Calculated properties

α-quartz silicon(IV) oxide [P3_221], complex formed by a silicon vacancy and a fluorine atom occupying an oxygen lattice site, charge -2, spin 1/2, about C1 symmetry, nucleus: O with 1 Si at 1.58 Å, 2.29 Å from the atom with the most spin / HSE06 (remark: HSE06, which gave the structure, may spread the hole too far) / net p spin on the atom (in its PAW sphere): 0.265 electrons
monoclinic HfO2 [P21/c], Fe on Hf's site, charge -1, spin 5/2, about C1 symmetry, nucleus: O with 1 Fe at 1.97 Å and 2 Hf at 2.05 to 2.11 Å, 1.97 Å from the atom with the most spin / HSE06 / net p spin on the atom (in its PAW sphere): 0.110 electrons
hafnium zirconate [Pc], titanium atom occupying a hafnium lattice site, polar orthorhombic phase, Hf and Zr in alternate (001) planes, charge +1, spin 1/2, about C1 symmetry, nucleus: O with 2 Hf at 2.06 to 2.12 Å and 1 Zr at 2.18 Å, 2.72 Å from the atom with the most spin / HSE06 (remark: a lower, rearranged state exists) / net p spin on the atom (in its PAW sphere): 0.032 electrons
disilicon dinitride oxide [Cmc2_1], complex formed by interstitial hydrogen and a boron atom occupying a silicon lattice site, charge +1, spin 1/2, about C1 symmetry, nucleus: O with 1 B at 1.43 Å and 1 Si at 1.64 Å, 2.45 Å from the atom with the most spin / HSE06 / net p spin on the atom (in its PAW sphere): 0.035 electrons
aluminium nitride, antisite nitrogen on the aluminum sublattice, charge +1, spin 1/2, about Cs symmetry, nucleus: N with 3 N at 1.44 to 1.45 Å, part of the defect and with the most spin / HSE06 / net p spin on the atom (in its PAW sphere): 0.421 electrons
gallium mononitride, nitrogen self-interstitial, charge +1, spin 1, about Cs symmetry, nucleus: N with 4 Ga at 1.91 to 1.96 Å, 2.87 Å from the atom with the most spin, mean of 4 alike / HSE06 / net p spin on the atom (in its PAW sphere): 0.021 electrons
α-Al2O3 [R-3c], Cl on O's site next to interstitial H, charge +1, spin 1/2, about C1 symmetry, nucleus: O with 4 Al at 1.86 to 2.00 Å and 1 H at 2.04 Å, 2.04 Å from the atom with the most spin, mean of 2 alike / HSE06 (remark: this charge is never the stable one) / net p spin on the atom (in its PAW sphere): 0.046 electrons
HfSiO4 [I41/amd], vacancy of O next to a vacancy of Si, charge -3, spin 1/2, about Cs symmetry, nucleus: O with 2 Hf at 1.92 to 1.98 Å, 4.51 Å from the atom with the most spin / HSE06 / net p spin on the atom (in its PAW sphere): 0.011 electrons
monoclinic ZrO2 [P21/c], La on Zr's site, charge +2, spin 3/2, about C1 symmetry, nucleus: O with 1 O at 2.10 Å and 4 Zr at 2.22 to 2.45 Å, 7.07 Å from the atom with the most spin / HSE06 (remark: a lower, rearranged state exists) / net p spin on the atom (in its PAW sphere): 0.391 electrons
rutile GeO2 [P42/mnm], Cu on Ge's site, charge -1, spin 1, about D2h symmetry, nucleus: O with 2 Ge at 1.84 Å and 1 Cu at 1.96 Å, 1.96 Å from the atom with the most spin, mean of 2 alike / HSE06 / net p spin on the atom (in its PAW sphere): 0.094 electrons
β-trisilicon tetranitride [P6_3/m], complex formed by a nitrogen vacancy and an aluminum atom occupying a silicon lattice site, charge +1, spin 1/2, on the N site with 3 Si at a mean 1.73 Å, about Cs symmetry, nucleus: N with 2 Si at 1.72 Å and 1 Al at 1.77 Å, 3.21 Å from the atom with the most spin / HSE06 (remark: this charge is never the stable one) / net p spin on the atom (in its PAW sphere): 0.011 electrons
anatase TiO2 [I41/amd], Al on Ti's site, charge +1, spin 1, about Cs symmetry, nucleus: O with 1 Al at 1.87 Å and 2 Ti at 1.88 to 2.04 Å, 2.65 Å from the atom with the most spin, mean of 2 alike / HSE06 (remark: a lower, rearranged state exists) / net p spin on the atom (in its PAW sphere): 0.040 electrons
h-boron nitride, interstitial hydrogen, at the measured lattice, charge 0, spin 1/2, about C3v symmetry, nucleus: N with 3 B at 1.44 to 1.48 Å, 2.13 Å from the atom with the most spin, mean of 3 alike / HSE06 (remark: this charge is never the stable one) / net p spin on the atom (in its PAW sphere): 0.080 electrons
diamond (carbon), substitutional oxygen atom, charge +1, spin 1/2, about C3v symmetry, nucleus: O with 3 C at 1.53 Å, part of the defect, 2.11 Å from the atom with the most spin / HSE06 / net p spin on the atom (in its PAW sphere): 0.048 electrons
indium gallium zinc oxide [P2/m], complex formed by an oxygen self-interstitial and a hafnium atom occupying an indium lattice site, Ga and Zn ordered in rows, charge 0, spin 1/2, on the In site with 6 O at a mean 2.19 Å, about Cs symmetry, nucleus: O with 1 O at 2.02 Å, 1 Zn at 2.07 Å, 1 Hf at 2.08 Å and 1 In at 2.08 Å, part of the defect and with the most spin, mean of 2 alike / HSE06 (remark: this charge is never the stable one) / net p spin on the atom (in its PAW sphere): 0.429 electrons
wurtzite ZnO [P63mc], Cu on Zn's site next to N on O's site, charge 0, spin 1, about C1 symmetry, nucleus: O with 4 Zn at 1.98 to 1.99 Å, 3.75 Å from the atom with the most spin / HSE06 / net p spin on the atom (in its PAW sphere): 0.027 electrons
β-gallium sesquioxide, complex formed by an oxygen self-interstitial and an aluminum atom occupying a gallium lattice site, charge +1, spin 1/2, on the Ga site with 6 O at a mean 2.00 Å, about C1 symmetry, nucleus: O with 1 O at 1.31 Å and 2 Ga at 2.06 Å, part of the defect, 1.31 Å from the atom with the most spin / HSE06 / net p spin on the atom (in its PAW sphere): 0.347 electrons